Calculated properties

C12H16Cl2N2Si (P-1, #2)
functional: HSE
calculated lowest direct bandgap: 4.55 eV
calculated band gap with SOC: 4.52 eV

PdAgTl2F6 (I4/m, #87)
functional: HSE
calculated lowest direct bandgap: 0.77 eV

PuSrLiSe3 (P21/m, #11)
functional: HSE
calculated lowest direct bandgap: 1.66 eV

Rb2CaNiBr6 (Fm-3m)
functional: r2SCAN+U+rVV10
calculated lowest direct bandgap: 2.57 eV

SnSrF4 (P4/nmm, #129)
functional: HSE
calculated lowest direct bandgap: 4.54 eV
calculated band gap with SOC: 4.27 eV
calculated SOC-corrected minimum direct gap: 4.53 eV

UMn2CeO8 (I-4, #82)
functional: HSE
calculated lowest direct bandgap: 1.86 eV
calculated band gap with SOC: 1.87 eV

C16H17NO4SZn (P21, #4)
functional: HSE
calculated lowest direct bandgap: 3.22 eV
calculated band gap with SOC: 3.20 eV

Nd2PrRb3Te6 (C2/m, #12)
functional: HSE
remark: 4f levels left out
calculated lowest direct bandgap: 2.45 eV
calculated band gap with SOC: 1.62 eV
calculated SOC-corrected minimum direct gap: 2.33 eV

Na3Y3NpTe8 (R-3m)
functional: HSE
calculated lowest direct bandgap: 1.56 eV

WMg3O6 (P21/c, #14)
functional: HSE
calculated lowest direct bandgap: 4.69 eV
calculated band gap with SOC: 4.60 eV
calculated SOC-corrected minimum direct gap: 4.60 eV

Pa2N3F (C2/m, #12)
functional: r²SCAN
calculated lowest direct bandgap: 2.10 eV
calculated band gap with SOC: 1.95 eV

SnHgSrBa (F-43m, #216)
functional: HSE
calculated lowest direct bandgap: 0.70 eV
calculated band gap with SOC: 0.22 eV
calculated SOC-corrected minimum direct gap: 0.27 eV